Calculations on the ZnTe(110)/ZrSiO4(100) interface with r2SCAN+rVV10 yield a W_sep of 0.655 J/m^2, a minimum atom–atom distance between film and substrate of 2.07 Å and a potential step due to the interface dipole of 0.0918 eV. With r2SCAN+rVV10, we obtain for Pm-3m FeNi3(110) on Pm-3m BaSnO3(110) (remark: this method failed a lab check: work of separation) a W_sep of 2.13 J/m^2. With r2SCAN+rVV10, we obtain for the Cr(110)/ε-TaN-type TaN(11−20) interface a W_sep of 3.37 J/m^2, a W_adh (upper limit 2 × metal surface energy) of 3.37 J/m^2, an equilibrium wetting angle θ_eq of 85.7 deg and an equilibrium interfacial distance d_0 of 1.69 Å. With r2SCAN+rVV10, we obtain for the SrGa4(112)/NaScO2(10-14) interface (remark: this method failed a lab check: work of separation) a W_sep of 0.659 J/m^2. With r2SCAN+rVV10, we obtain for I4/mmm Tb2O2Te(101) on P42/m La2Pd2O5(100) a W_sep of 1.61 J/m^2, a minimum atom–atom distance between film and substrate of 2.22 Å and a potential step due to the interface dipole of -0.565 eV. With r2SCAN+rVV10, we obtain for the hexagonal MoS2(0001)/Cu3VS4(110) interface a W_sep of 0.487 J/m^2, a minimum atom–atom distance between film and substrate of 2.18 Å and a potential step due to the interface dipole of -0.217 eV. Calculations on the CoSi2(110)/CoSi(110) interface with r2SCAN+rVV10 yield a W_sep of 2.87 J/m^2, a minimum atom–atom distance between film and substrate of 2.23 Å and a V_CPD of -0.0954 eV. With r2SCAN+rVV10, we obtain for the BaNb4O6(001)/cubic CdSe(110) interface (remark: this method failed a lab check: work of separation) a W_sep of 0.643 J/m^2. Calculations on the Li(110)/TiN(001) interface with r2SCAN+rVV10 yield a W_sep of 1.76 J/m^2, a W_adh (upper limit 2 × metal surface energy) of 1.10 J/m^2, an equilibrium wetting angle θ_eq of 0 deg and an equilibrium interfacial distance d_0 of 1.98 Å. With r2SCAN+rVV10, we obtain for Fm-3m Au(110) on Pa-3 ZnSe2(110), fit 4 (remark: this method failed a lab check: work of separation) a W_sep of 1.17 J/m^2. Calculations on Pm-3m RuAl(110) on Fd-3m PrMg2(110) with r2SCAN+rVV10 yield a W_sep of 3.07 J/m^2, a minimum atom–atom distance between film and substrate of 2.59 Å and a V_CPD of 1.58 eV. With r2SCAN+rVV10, we obtain for the hexagonal NbN(10-11)/PtSn2(111) interface a W_sep of 2.63 J/m^2, a minimum atom–atom distance between film and substrate of 2.70 Å and a V_CPD of -0.937 eV.